Computed values

crystal; system; theory; remark; result
adsorbate-free Ru(0001); "surface Ru atom (bonded to 9 Ru, and to O of the adsorbate; 0.1 Å above the adsorbate-free surface's top heavy atom; one of 3 alike) beside intact adsorbed Hf(OMe)4, adsorbate coverage of 0.99 per nm²"; PBEsol ΔSCF on r2SCAN+rVV10 geometries; its lab check passed, but had no case like this; "core-level Ru 3d5/2 binding energy (from the Fermi level, calibrated to one measured line) 279.92 eV; core-level Ru 3d5/2 binding-energy shift (relative to the substrate's own line) -0.07 eV"
bare RuAl(110) surface; "surface Ru atom (bonded to 6 Al and 4 Ru, and to Cl of the adsorbate; 0.2 Å above the adsorbate-free surface's top heavy atom; one of 4 alike) beside intact adsorbed WCl5, adsorbate coverage of 1.00 per nm²"; PBEsol ΔSCF on r2SCAN+rVV10 geometries; "its lab check passed, but had no case like this; its calibration, in a metal, may not carry over; at best metastable, as a reacted form is lower"; core-level Ru 3d5/2 binding energy (from the Fermi level, calibrated to one measured line) 278.96 eV